DFT results

Crystal	System	Functional	Remark	Result
ferroelectric orthorhombic (Pca2_1) Hf0.5Zr0.5O2(111) sandwiched between short-circuited Ir(111) electrodes	6 cation planes thick, ordered alloy, fcc Ir strained to fit the film, abrupt single-domain model, polarization counted from cubic fluorite, polarized from bottom to top, with one O vacancy just above cation plane 5 from the bottom (by its place in the cubic fluorite), on a site that is fourfold in the bulk, one per 45 Å², neutral cell	LDA on r2SCAN+rVV10 geometries	not checked against measurements	E_f(vacancy) (vs. O2 at 0 K, uncorrected) 5.86 eV
a shorted capacitor of wurtzite Al0.67Sc0.33N (0001) between Al(111) electrodes	8 cation planes thick, ordered alloy with zigzag chains of the rarer cation, fcc Al strained to fit the film, abrupt single-domain model, polarized from bottom to top, with one N vacancy in the layer of cation plane 2 from the bottom, one per 55 Å², neutral cell	r2SCAN+rVV10	not checked against measurements; an electrode reconstructed	E_f(vacancy) (vs. N2 at 0 K, uncorrected) 4.53 eV; net electrons gained by the bottom electrode's host atoms from the defect (QTAIM) 0.34; ΔNe (Bader, defect to top electrode's own atoms) 0.04
NiSi2/AlN/NiSi2 stack in short circuit ((0001)-oriented wurtzite film, Ni-terminated (001) electrodes)	8 cation planes thick, fluorite-type NiSi2 strained to fit the film, abrupt single-domain model, polarized from bottom to top, with one N vacancy in the outermost layer at the bottom interface, one per 75 Å², neutral cell	RPBE on r2SCAN+rVV10 geometries	not checked against measurements; an electrode reconstructed	E_f(vacancy) (vs. N2 at 0 K, uncorrected) 2.28 eV
short-circuited MoSi2(110)/wurtzite AlN(0001)/MoSi2(110) capacitor	8 cation planes thick, tetragonal MoSi2 strained to fit the film, abrupt single-domain model, polarized from bottom to top, with one N vacancy in the outermost layer at the top interface, one per 75 Å², neutral cell	PBEsol with a finer k-mesh on r2SCAN+rVV10 geometries	not checked against measurements; an electrode reconstructed	E_f(vacancy) (vs. N2 at 0 K, uncorrected) 3.24 eV
a shorted capacitor of wurtzite AlN (0001) between RhAl(110) electrodes	8 cation planes thick, CsCl-type RhAl strained to fit the film, abrupt single-domain model, polarized from bottom to top, with one N vacancy in the outermost layer at the bottom interface, one per 83 Å², neutral cell	PBEsol on r2SCAN+rVV10 geometries	not checked against measurements; the electrode is strained by up to 6.4%; an electrode reconstructed	E_f(vacancy) (vs. N2 at 0 K, uncorrected) 2.26 eV
ferroelectric orthorhombic (Pca2_1) Hf0.5Zr0.5O2(111) sandwiched between short-circuited Pt(111) electrodes	6 cation planes thick, ordered alloy, fcc Pt strained to fit the film, abrupt single-domain model, polarization counted from cubic fluorite, polarized from bottom to top, with one O vacancy just under cation plane 3 from the bottom (by its place in the cubic fluorite), on a site that is threefold in the bulk, one per 45 Å², neutral cell	r2SCAN+rVV10	not checked against measurements; an electrode reconstructed; includes a local reversal of the film's polarization; the defect may be spread over several sites; includes a change in the film far from the defect; includes a slide or shear of the stack; includes the electrode's rearranging	E_f(vacancy) (vs. O2 at 0 K, uncorrected) 4.23 eV